Simulation summary

| crystal | system | theory | remark | zero-point correction to the forward barrier (with hydrogen) [eV] | zero-point correction to the forward barrier (with deuterium) [eV] | zero-point correction to the reverse barrier (with hydrogen) [eV] | zero-point correction to the reverse barrier (with deuterium) [eV] | zero-point correction to the reaction energy (with hydrogen) [eV] | zero-point correction to the reaction energy (with deuterium) [eV] |
|---|---|---|---|---|---|---|---|---|---|
| a Si dangling bond (backed by three Si) near the interface of SiO2 on Si(001) | 0.7 Å into the Si from interface 2, total charge +1, reaction: Si-H + H in a bond of the channel → bare Si + H2 | r2SCAN | one path at one site in one model; the reactants have a lower arrangement; only H's modes are counted; the same calculation in HSE06 missed its lab check | -0.082 | -0.058 | 0.003 | 0.002 | -0.084 | -0.060 |
| an N dangling bond (backed by two Si) near the interface of Si3N4 on the polar faces of GaN | 2.4 Å into the amorphous Si3N4 from interface 2, the N face, (000-1), of GaN against Si3N4, total charge 0, reaction: N-H + H′2 → N-H′ + HH′ | r2SCAN | one path at one site in one model; an end point may not be fully relaxed; more than one step, with one saddle converged; the path dips below its start; only H's modes are counted; not checked against measurements | -0.027 | -0.019 | -0.027 | -0.019 | 0.000 | 0.000 |